DFT results

MnNi2Al3 (space group P4/mmm, tetragonal), (110) face, 7.9 Å thick film by r²SCAN => density of states within about 0.2 eV of the Fermi level 0.349 states/eV per atom, spin polarisation near the Fermi level -5.92 %, largest spin moment on one atom 3.472 μB
Mn (space group Cmcm, orthorhombic), (001) face, 13.1 Å thick film by BEEF-vdW (remark: doubtful) => density of states within about 0.2 eV of the Fermi level 1.396 states/eV per atom
EuNiSi2 (space group Cmcm, orthorhombic), (001) face, 6.0 Å thick film by PBEsol (remark: not the ground state) => density of states within about 0.2 eV of the Fermi level 1.607 states/eV per atom, spin polarisation near the Fermi level 61.62 %, largest spin moment on one atom 6.739 μB
ζ′-Au5Sn, (10-10) face, 8.8 Å thick film by PBEsol => density of states within about 0.2 eV of the Fermi level 0.292 states/eV per atom
PdAg4Zn5 (space group P4/mmm, tetragonal), (101) face, 9.1 Å thick film by LDA => density of states within about 0.2 eV of the Fermi level 0.323 states/eV per atom
TiNiAl2 (space group P3m1) by BEEF-vdW => density of states within about 0.2 eV of the Fermi level 0.527 states/eV per atom, mean Fermi velocity 2.060 10⁵ m/s
RuCo2Ni (space group P-6m2, hexagonal) by LDA => density of states within about 0.2 eV of the Fermi level 1.299 states/eV per atom, mean Fermi velocity 2.698 10⁵ m/s, spin polarisation near the Fermi level -34.86 %, largest spin moment on one atom 1.277 μB
Fr2NbBr6 (space group Fm-3m, cubic) by PBEsol => density of states within about 0.2 eV of the Fermi level 1.133 states/eV per atom
CaScSe2 (space group R-3m, rhombohedral), (11-20) face, 7.9 Å thick film by HSE06 => density of states within about 0.2 eV of the Fermi level 0.445 states/eV per atom
Sc3Mo4 (space group I4/mmm) by PBEsol => density of states within about 0.2 eV of the Fermi level 0.982 states/eV per atom, shear modulus (Hill average) 59.92 GPa, Young's modulus (Hill average) 153.1 GPa, elastic constant C11 272.0 GPa, elastic constant C12 63.25 GPa, elastic constant C13 64.50 GPa
MoAl, (100)-oriented film, thickness t ≈ 8 Å by v2-sregTM => density of states within about 0.2 eV of the Fermi level 0.872 states/eV per atom
Pt3Ni2Au (space group P4/mmm), (110) surface, 3.9 Å film by r²SCAN => density of states within about 0.2 eV of the Fermi level 0.874 states/eV per atom, spin polarisation near the Fermi level -55.23 %, largest spin moment on one atom 1.076 μB